Simulation summary

Formula	Space group	System	Functional	Remark	Result
amorphous 3:2:1 indium-gallium-zinc oxide	-	Ga atom (bonded to 4 O; 3.96 Å from the defect) at interstitial H (charge -1; as H on metal; nearest metals Zn at 1.6 Å, In at 1.9 Å, In at 2.8 Å, Ga at 3.1 Å and In at 3.4 Å)	r²SCAN	not checked against measurements; a learned potential made the glass; usually not the lowest form at this charge; includes a lasting rearrangement of the glass; without the cell's charged background, about 0.2 eV higher per unit of positive charge; with the core hole its sign may differ	initial-state ΔBE(Ga 1s) vs. the Ga mean in the defect-free film -0.26 eV; change in the atom's initial-state Ga 1s binding energy on introducing the defect -0.23 eV
atomic N adsorbed on InP(100)-(2×2), ending in P dimers with one H each	-	coverage 0.72 per nm²	r²SCAN+rVV10	not checked against measurements; at best metastable, as a reacted form is lower in r2SCAN+rVV10	ΔE_ads (negative means binding) -3.97 eV; E_ads (vs. ½ N2) 0.82 eV
CaF2	Fm-3m	Ni migration by the vacancy mechanism, path: the lowest for long-range travel, on Ca's site, paired with a vacancy of Ca, charge -2	r²SCAN	a rival form or path lies close; the supercell may bias an open shell's anisotropy; not checked against measurements	lowest slope of migration energy vs. tensile biaxial strain in the (001) plane among hop orientations -165 meV/%; maximum ∂Em/∂ε_biax over orientations, (001) plane, tensile strain positive 11 meV/%; (∂Em/∂ε)_min over orientations, uniaxial stress along [110], tension positive -81 meV/%; largest (most positive) strain coefficient of the migration energy among orientations, under uniaxial tension along [110] 87 meV/%
carbon substituting for silicon with added hydrogen close to the interface of SiO2 with the (0001) and (000-1) faces of 4H-SiC	-	6.4 Å inside 4H-SiC from interface 2, SiO2/4H-SiC on the (000-1) C face	HSE06	one site in one model; the passivant doesn't stay bonded at the defect	M_tot (spin) for charge state 0 1 μB; maximum on-site spin moment from Hirshfeld partitioning, on C, charge state 0 0.43 μB
V_O in amorphous In-Si-O (In:Si = 14:1 at. ratio)	-	averaged over 5 sites with 3 In neighbours around the O site, EF at the CBM, relative to ½O2	HSE06	a learned potential made the glass; not checked against measurements; some of its traps are shallow in r2SCAN, and may ionise in a larger cell	defect formation energy E^f[X^q] for q = 0 2.86 eV
heterobilayer of parallel GaSe-type AlSe stacked on SnS2 in the AbC BccB configuration	-	atomic planes listed from the bottom, A/B/C for anions, layers strained to share one in-plane unit cell	optB86b-vdW	not checked against measurements	electrostatic potential difference (vacuum above minus vacuum below) 134.7 mV; rigid-layer shear mode frequency 16.8 cm^-1; interlayer breathing frequency ωLB in the rigid-layer model 32.1 cm^-1
isolated Au adatom at a close-packed step edge of Pt(100)	-	-	PBEsol	-	step attachment energy at the ascending step edge, relative to the terrace (negative if bound to the step) -0.114 eV
H-terminated Si(100)-(2×1) (one H per dimer atom)	-	O atom (in C4H10O2Sb; bonded to C and Sb; one of 2 alike) of the adsorbed product of the step Si-H* + Sb(OEt)3 → Si-Sb(OEt)2* + EtOH, adsorbed at a surface density of 0.85 × 10¹⁴ per cm²	HSE06 ΔSCF on r²SCAN+rVV10 geometries	not checked against measurements; the product may have lower forms; less sure, as electrons probably drifted into a level that the hole pulls down	core-level O 1s binding-energy shift (relative to O bonded to C and Sb in gaseous Sb(OEt)3) -1.32 eV
SiCl2OCH3 adsorbed on Si-terminated ZrSi2(021) (axes c < a < b)	-	-	r²SCAN+rVV10//rev-vdW-DF2	the same calculation in rev-vdW-DF2 missed its lab check	formation energy w.r.t. CH4(g), H2O(g), SiH4(g), HCl(g) and H2(g) -2.96 eV
amorphous In-Ga oxide (In:Ga = 1:1)	-	In atom (bonded to 5 O; 3.83 Å from the defect) at an O vacancy holding one H (charge -1; as H on metal; the missing O was bonded to 4 In; nearest metals In at 2.0 Å, In at 2.1 Å, In at 2.3 Å, In at 2.4 Å and In at 3.8 Å)	r²SCAN	not checked against measurements; a learned potential made the glass; it may ionize in a larger cell; metals trap two of the electrons, and in HSE06 such forms are almost never as stable as charge +1; without the cell's charged background, about 0.2 eV higher per unit of positive charge; with the core hole its sign may differ	initial-state ΔBE(In 1s) vs. the In mean in the defect-free film -0.22 eV; change in the atom's initial-state In 1s binding energy on introducing the defect -0.08 eV
low-density amorphous structure of InGaZnO4 at 5.53 grams per cubic centimetre	-	In atom (with a share of the trapped electrons; neighbours O at 2.08, 2.26, 2.28, 2.37 and 2.38 Å; nearest metal Ga at 2.72 Å; 1.91 Å from the defect) at an O vacancy (charge 0; the missing O was bonded to 2 In and 2 Ga; nearest metals Ga at 1.8 Å, In at 1.9 Å, Ga at 2.4 Å, In at 2.6 Å and Ga at 3.4 Å)	r²SCAN	such values missed their lab check, which had only other elements; a learned potential made the glass; the sign means little, as η is near 1	¹¹⁵In quadrupolar coupling constant C_Q 182 MHz; quadrupole asymmetry parameter η 0.82
antipolar Pbca-HfO2 with 3.12% of the host cations replaced by strontium and 6.25% by niobium	-	zero external stress, random alloy modelled by one Hf29Nb2SrO64 SQS	r²SCAN+rVV10	not checked against measurements	energy relative to the polar o-phase (Pca2_1) -20.1 meV per formula unit
amorphous 4:1:1 indium-gallium-zinc oxide	-	Ga atom (bonded to 4 O; 3.92 Å from the defect) at an O vacancy holding one H (charge +1; as H on metal; the missing O was bonded to 3 In and 1 Zn; nearest metals In at 2.2 Å, In at 2.3 Å, Zn at 2.5 Å, In at 2.6 Å and Ga at 3.3 Å)	LAK on r²SCAN geometries	such values missed their lab check; a learned potential made the glass	⁷¹Ga quadrupole coupling constant (C_Q) 21.5 MHz
rhombohedral lanthanum aluminate	-	tungsten-for-lanthanum substitution	DD-RSH-CAM	-	emission linewidth at room temperature for hole capture by the 0 charge state 0.87 eV
Co diffusion along the coincidence interface of Cu(111) with N-terminated wurtzite AlN(000-1)	-	lattices matched 13:9 by surface cells, in-plane rotation 13.9°, AlN lattice strained to fit by -2.2% and -2.2%	RPBE	the same calculation in r2SCAN missed its lab check; an idealized interface; the cell's two interfaces act on each other across the thin layer	substitutional Co energy relative to the most stable Co site there 0.00 eV; energy of substitutional Co paired with an Cu-site vacancy, relative to the lowest-energy Co state there 0.14 eV; relative stability of the Co interstitial/interstitialcy (energy above the lowest-energy Co state there) 0.18 eV
amorphous In-Zn-O with In:Zn = 1:3	-	Zn atom (bonded to 5 O; 3.14 Å from the defect) at an O vacancy holding two H (charge 0; as two H on metals; the missing O was bonded to 1 In and 3 Zn; nearest metals In at 2.0 Å, Zn at 2.1 Å, Zn at 2.1 Å, Zn at 2.3 Å and In at 3.3 Å)	LAK on r²SCAN geometries	such values missed their lab check; a learned potential made the glass; the sign means little, as η is near 1	zinc-67 quadrupolar coupling C_Q -11.9 MHz
Al3Sc	Pm-3m	interstitial Br, Br takes a site of Al and pushes that atom out, under 1 bar each of HBr and H2, if no compound forms	r²SCAN	not checked against measurements	log10 of the equilibrium concentration of dissolved Br in atoms per host atom at 100 °C -69.0; log10 of the equilibrium concentration of dissolved Br in atoms per host atom at 400 °C -40.2; log10 of the equilibrium concentration of dissolved Br in atoms per host atom at 800 °C -26.7
solid Zn4(C7H14NO2)4(Me)4 (C7H14NO2 has SMILES CC(C)N(C(=O)[O-])C(C)C)	-	crystalline molecular solid of P41 symmetry, 4 formula units per primitive unit cell	rev-vdW-DF2	-	volumetric mass density 1.372 g/cm3; lattice constant a 12.794 Å; lattice constant c 26.583 Å
monoclinic hafnium oxide	-	complex formed by a calcium-for-hafnium substitution and a tin-for-hafnium substitution, charge -1, spin 1/2, about C1 symmetry, nucleus: O with 1 O at 2.16 Å and 3 Hf at 2.16 to 2.18 Å, 2.16 Å from the atom with the most spin	r²SCAN on HSE06 geometries	this charge is never the stable one	¹⁷O quadrupole coupling constant -7.22 MHz; N↑ − N↓ in the atom's Voronoi cell 0.474 electrons
dissociation of adsorbed Rh(CH2CHCH2)3 into adsorbed Rh(CH2CHCH2)2(CH2CHCH) and H on CH2CHCH2-precovered Rh(211) (2.2 CH2CHCH2 per nm²)	-	A = 1.78 nm²	rev-vdW-DF2	-	carbon-hydrogen distance in the activated complex (bond being broken) 1.47 Å; ν‡ (magnitude of the imaginary frequency, fixed slab) 698 cm^-1; net Bader charge of the adsorbate at the transition state -0.41 e; zero-point vibrational energy correction to the forward reaction barrier -0.10 eV
gas-phase reaction between SiH3N(CH3)2 and atomic O yielding SiH3N(CH2)(CH3) and OH by abstraction	-	-	transition-state theory with Eckart tunneling on PBE0-D3(BJ)//ωB97X-D3(BJ)	-	log10 rate constant (cm3 molecule-1 s-1, 100 °C, high-P limit) -9.3; log10 rate constant (cm3 molecule-1 s-1, 200 °C, high-P limit) -9.6; log10 rate constant (cm3 molecule-1 s-1, 300 °C, high-P limit) -9.9; log10 rate constant (cm3 molecule-1 s-1, 400 °C, high-P limit) -10.1
H transfer to the surface (SiH3Cl* → SiH2Cl* + H*) on the Si-terminated TaSi2(10-12) slab with a preadsorbed F layer of 15.7 atoms nm⁻²	-	A = 1.53 nm²	harmonic transition-state theory on RPBE//rev-vdW-DF2	the surface itself rearranges; the layer rearranges into a lower form than its reference; an adsorbed state may be short-lived; it may split as it lands; the layer has a lower arrangement that the search missed; counts from the reactant's rearranged layer; the top may be too high, as its layer is in a higher form than the reactant's; the search may have missed a lower arrangement of the layer; may include a further rebuilding of the surface; the saddle is mainly another motion than the bond's breaking; the reactant is unbound in this method, so this means little	log10(kf/s⁻¹) at 200 °C -4.0; log10(kf/s⁻¹) at 300 °C -1.5; log10(kf/s⁻¹) at 400 °C 0.3
gas-phase dissociation V(NtBu)Cl3 → VCl3 + NtBu	-	-	r²SCAN-D4//ωB97X-D3(BJ)	not checked against measurements; the double hybrid and the other functionals disagree	0 K bond dissociation energy 4.21 eV
the aqueous cleavage of the Si-N bond of Si(SiH3)2(NH2)-NHSiH3 (a cluster model of silicon-rich nitride) by OH⁻	-	3 further explicit waters, etchant at 1 mol/L, associative path	r²SCAN-D4/SMD//B3LYP-D4	this method missed its lab check	G(INT3, adduct) − G(separated reactants) at 25 °C 11.4 kJ mol⁻¹; Gibbs free energy of the fourth intermediate (adduct) relative to the separated reactants at 25 °C 34.1 kJ mol⁻¹; Gibbs energy of the fifth transition state relative to the separated reactants (2 Si-N bonds break and H transfer, 25 °C) 35.3 kJ/mol; ΔGPC relative to isolated reactants (T = 25 °C) -34.2 kJ mol⁻¹
amorphous 1:4:1 indium-gallium-zinc oxide	-	Ga atom (bonded to 5 O; 3.09 Å from the defect) at interstitial H (charge -1; as H on metal; nearest metals In at 1.8 Å, In at 3.0 Å, Ga at 3.1 Å, Ga at 3.2 Å and Ga at 3.2 Å)	HSE06 on r²SCAN geometries	such values missed their lab check; a learned potential made the glass; usually not the lowest form at this charge; includes a lasting rearrangement of the glass	⁷¹Ga quadrupole coupling constant (C_Q) -19.9 MHz
the reactant complex of the gas-phase protolysis HfCl4 + (CH3)3CNH2 → Hf((CH3)3CNH)Cl3 + HCl	-	singlet	ωB97M-V//ωB97X-D3(BJ)	not checked against measurements	ΔH(298 K) relative to separated reactants -101.7 kJ mol⁻¹
otherwise H-passivated 4H-SiC(0001)	-	reaction PH3(g) → PH2* + H* (dissociative adsorption) at two neighbouring top atoms (bare Si and bare Si), surface supercell of 0.98 nm²	transition-state theory on r²SCAN+rVV10	this method missed its lab check on barriers; a spin crossing wasn't calculated	base-10 logarithm of the rate constant (s⁻¹) at 1600 °C, with the adsorbed state as the initial state 12.7
aqueous oxidation of the Ge-Ge bond of Ge(OGeH3)(GeH3)2-GeH3 (a cluster model of germanium under its native oxide) by H2O2	-	3 extra explicit waters, c(etchant) = 1 mol/L, oxidation in one step	r²SCAN-D4/SMD//B3LYP-D4	this method missed its lab check; another saddle is lower in this method; ωB97M-V's barriers for Ge and SiGe are far above those from measured etch rates	Gibbs free energy barrier at 25 °C (largest rise from the reactants or any preceding minimum) 109.5 kJ mol⁻¹; common logarithm of the transition-state theory (TST) rate per bond per second in 1 molar etchant at 25 °C -6.4
gas-phase dissociative ionization e⁻ + LaCl3(PMe3) → LaCl2(PMe3) + Cl⁺ + 2 e⁻	-	-	PBE0-D3(BJ)//ωB97X-D3(BJ)	not checked against measurements	Eth (thermochemical, 0 K) 18.52 eV
bilayer of GaSe-type GaInS2 (S-In-Ga-S from the bottom) on HfSe2 midway between AbC AbbA and AbC BccB stacking	-	atomic planes listed from the bottom, A/B/C for anions, layers strained to share one in-plane unit cell	rev-vdW-DF2	not checked against measurements; sensitive to the choice of valence shells	energy relative to AbC AbbA stacking 22.58 meV per unit cell; van der Waals gap (distance between facing atomic planes) 3.147 Å
fourth transition state in the aqueous cleavage of the Hf-O bond of Hf(OH)3-OZr(OH)3 (a cluster model of doped or mixed HfO2) by H2O2 (keeping its O-O bond)	-	3 further explicit waters, etchant at 1 mol/L, a path on which the metal first binds the new group; at this point: Hf-O breaks and H transfer	ωB97M-V/SMD//B3LYP-D4	-	bond order (Wiberg) of the Hf–O linkage to the departing fragment 0.09; central Hf atomic charge (IAO) 1.70 e; q_IAO(leaving O) -0.82 e
amorphous In-Ga-O with In:Ga = 1:2	-	O atom (bonded to 1 In and 2 Ga; 3.74 Å from the defect) at interstitial H (charge -1; as H on metal; nearest metals Ga at 1.7 Å, In at 1.9 Å, In at 2.4 Å, Ga at 2.9 Å and Ga at 3.4 Å)	r²SCAN	not checked against measurements; a learned potential made the glass; usually not the lowest form at this charge; without the cell's charged background, about 0.2 eV higher per unit of positive charge; with the core hole its sign may differ	initial-state ΔBE(O 1s) vs. the O mean in the defect-free film -0.26 eV; change in the atom's initial-state O 1s binding energy on introducing the defect -0.13 eV